Computed values

At the r2SCAN meta-GGA level, zirconium at the hafnium position (Zr_Hf) in rhombohedral ordered HfAs0.5P0.5 (space group R-3m, no. 166) (1 out of 32) shows a substitution energy of -0.37 eV. According to HSE06 hybrid DFT, germanium at the aluminum position (Ge_Al) (next to 6 Al, 2 Cu, 1 Mo and 3 W) in tetragonal ordered W1.5Mo0.5CuAl5 (space group P4/mmm, no. 123) (1 out of 20) has a substitution energy of 0.77 eV. According to r2SCAN meta-GGA, Sc substituting for Ti (site 1 of 2) in Ti2TaNbC4 (space group P4mm) (1 in 8) has a substitution energy of 0.45 eV. At the r2SCAN meta-GGA level, indium at the bismuth position (In_Bi) in rhombohedral Pt2BiSe3 (space group R-3m, no. 166) (1 out of 4) (remark: doubtful: it includes the strain energy of another functional's geometry) shows a substitution energy of -0.71 eV. At the DFT-LDA level, chlorine at the selenium position (Cl_Se) (site 3 of 3) in trigonal ZrSn2Se6 (space group P-3m1, no. 164) (1 out of 24) shows a substitution energy of -1.01 eV. According to DFT (PBEsol), platinum at the cadmium position (Pt_Cd) in rhombohedral CdCN2 (space group R-3m, no. 166) (1 out of 16) has a substitution energy of 3.05 eV. At the PET-MAD-S 1.6 (machine-learned potential) level, zirconium at the niobium position (Zr_Nb) in cubic Nb3Rh (space group Pm-3n, no. 223) (1 out of 24) shows a substitution energy of 0.11 eV. According to SevenNet-0 (machine-learned potential), chromium at the vanadium position (Cr_V) in A15 V3Co (1 out of 24) has a substitution energy of -0.05 eV. According to HSE06 hybrid DFT, zinc at the aluminum position (Zn_Al) in tetragonal Cu2TlAlSe4 (space group I-4, no. 82) (1 out of 4) (remark: doubtful: it includes the strain energy of another functional's geometry) has a substitution energy of 1.45 eV. At the r2SCAN meta-GGA level, antimony at the tellurium position (Sb_Te) in orthorhombic ordered CdSe0.75Te0.25 (space group Amm2, no. 38) (1 out of 4) shows a substitution energy of 1.81 eV. According to optB86b-vdW, gallium at the mercury position (Ga_Hg) in orthorhombic Cd2HgS2Se (space group Cmc2_1, no. 36) (1 out of 6) (remark: doubtful: it includes the strain energy of another functional's geometry) has a substitution energy of -0.50 eV. According to SG4, germanium at the aluminum position (Ge_Al) (next to 8 Ir) in tetragonal Ir4PtAl5 (space group P4/mmm, no. 123) (1 out of 20) (remark: doubtful: it includes the strain energy of another functional's geometry) has a substitution energy of 1.85 eV.